SevenNet-0 (machine-learned potential) predicts that aluminum arsenide (110) (thickness t = 10.1 Å) has a surface energy of 0.6 J/m².

PBE predicts that the (11-20) surface of Li2TaNbO6 (R-3) (7.7 Å film) has a computed smallest direct gap of 2.818 eV.

PBEsol gives a (001) film of HfC (about 12 Å thick) a computed band gap of 0.0 eV.

LDA gives the (110) surface plane of Pt-Ni compound PtNi5 (Pmmm, #47) (thickness t = 8.4 Å) a work function of 5.5 eV.

PBEsol predicts that the (001) surface of rock-salt SnSe (Fm-3m) (12.0 Å film) (remark: doubtful: it includes the strain energy of another functional's geometry) has a surface energy of 0.2 J/m².

HSE06@PBE predicts that strontium calcium bromide (SrCaBr4) (R-3m, #166) has a computed smallest direct gap of 5.597 eV.

PET-OMat-S (machine-learned potential) predicts that Al_i^{0} in aluminum nitride ((0001) biaxial strain ε = -1.5%, 36-atom cell, N-rich limit) has a defect formation energy of 11.7 eV.

SevenNet-0 (machine-learned potential) predicts that mercury zinc telluride (HgZn5Te6) (Cm, #8) has an energy of formation of -0.4 eV per atom.

MACE-MPA-0 (machine-learned potential) predicts that the Fe-Ni-In compound FeNi6In (P4/mmm, #123) has an energy of formation of -0.1 eV per atom.

PBEsol gives the (110) surface plane of gallium aluminum nitride (GaAlN2) (P4/mmm, #123) (thickness t = 18.6 Å) a surface energy of 1.2 J/m².

r²SCAN+rVV10 predicts that Va_W^{0} in tungsten molybdenum carbide (WMoC) (P21212, #18) (supercell size: 24 atoms) has a density of states within about 0.4 eV of the Fermi level of 0.474 states/eV per atom.

revTPSS predicts that a neutral Si-on-N antisite (next to 2 Ge and 1 Si) in Ge3Si3N8 (P-6) (28-atom cell) (remark: doubtful) has a net spin moment of the cell of 0.334 μB and a largest spin moment on one atom of 0.041 μB.

HSEsol predicts that Al2CS (11-20) (R3m, #160) (thickness t = 3.5 Å) has a computed smallest direct gap of 2.693 eV.

PBEsol gives tantalum niobium selenide (TaNbSe8) (P422, #89) (remark: doubtful: it includes the strain energy of another functional's geometry) an energy of mixing from TaSe4 and NbSe4 in the P4/mcc structure of -0.743 meV/atom.

PET-OMat-S (machine-learned potential) gives tantalum vanadium nitride (TaVN) (P4/nmm, #129) a volume of 12 Å³ per atom.

PBE gives Ga4Al2N4SbP (Cm, #8) an energy of formation of -0.3 eV per atom.

LDA predicts that Ni_Al^{0} in nickel monoaluminide (R-3m, #166) (+1.6% equibiaxial strain in (0001) ∥ cubic {111}, supercell size: 32 atoms) has a density of states within about 0.4 eV of the Fermi level of 0.555 states/eV per atom.

PBEsol predicts that Cd2MgSeTe2 (11-20) (P3m1, #156) (thickness t = 9.1 Å) has an electron affinity of 4.1 eV.

LDA predicts that Ru2FePb (Fm-3m) (remark: doubtful: it includes the strain energy of another functional's geometry) has an energy of formation of 0.5 eV per atom.

PBE+D3(BJ) predicts that In_Sn in a sheet of stannous oxide (25% In substitution) has a work function of 4.4 eV.

MACE-MPA-0+D3(BJ) (machine-learned potential) predicts that the (110) surface plane of vacancy-ordered double perovskite cesium hexachloroplumbate(IV) (thickness t = 7.6 Å) has a surface energy of 0.2 J/m².

PBEsol predicts that InBP2 (P3m1, #156) (remark: without LO-TO splitting) has a top optical phonon of 701 cm⁻¹.

SCAN predicts that the Cs-Hg compound CsHg2 (Fd-3m, #227) (remark: doubtful) has a density of states within about 0.4 eV of the Fermi level of 0.684 states/eV per atom.

PBEsol gives the (010) surface plane of W-Ag compound W3Ag2 (Fmmm, #69) (thickness t = 8.9 Å) a mean distance to the nearest neighbour of 2.677 Å, a distance between the film's outermost nuclei of 6.915 Å and a shortest distance between two atoms of 2.567 Å.